Ga3AlSb4 (I222, orthorhombic), Cd on the Ga site (Cd_Ga) (site 2 of 2), site fraction 1/9 / DFT (r2SCAN) / cell parameter a: 3.158 Å / lattice parameter b: 7.737 Å / c-axis length: 15.50 Å / avg. dopant–NN distance (6 neighbors): 3.074 Å / volume change per atom: 0.931 %
InGaSSe (P3m1, trigonal), nanosheet, number of layers: 4 / HSE06+D3 (remark: doubtful) / valence band maximum below the vacuum level: 6.08 eV
La6Sb2AsTe3 (P-1), Y substituting for La (next to 2 As, 1 Sb and 3 Te), 1 in 18 / PET-MAD-S 1.6 (machine-learned potential) / energy of substitution: 0.57 eV
Ag3Zn4Al2 (C2/m, monoclinic) / DFT (r2SCAN) / electronic DOS in a window of about ±0.4 eV centered on the Fermi energy: 0.296 states/eV per atom
Pt2Cu3Al4 (P2/m, monoclinic), neutral Pt vacancy (V_Pt) (site 2 of 2), 36-atom cell, chemical potentials of the pure elements / hybrid DFT (HSE06) (remark: doubtful: it includes the strain energy of another functional's geometry) / ΔEf: 2.31 eV
NaFeS2O8 (C2/m), neutral H interstitial, 36-atom cell / DFT (r2SCAN) (remark: not the ground state) / greatest distance moved by any host atom: 0.373 Å
CoPt5(110) (P4/mmm, tetragonal), film thickness 7.7 Å / PBEsol+DMFT / largest local d moment surviving at long times in the paramagnet: 1.792 Bohr magnetons / largest equal-time local magnetic moment of any d shell: 1.989 Bohr magnetons
Nb2IrPd(110) (P4/mmm, tetragonal), film thickness 6.0 Å / DFT (PBEsol) / work function: 4.36 eV
Ba2CuN2 (I4/mmm), (100) surface, 4.0 Å film / r2SCAN+SOC / work function: 1.49 eV
Nb2RhCo2 (P4/mbm) / SevenNet-0 (machine-learned potential) / cell volume per atom: 14.4 Å3/atom
In2GaP2Sb(010) (Imm2, orthorhombic), film thickness 18.8 Å / hybrid DFT (HSE06) / calculated min. direct gap: 1.260 eV
orthorhombic silicon disulfide, Mg on the Si site (Mg_Si), site fraction 1/12 / rVV10 / energy of substitution: 1.41 eV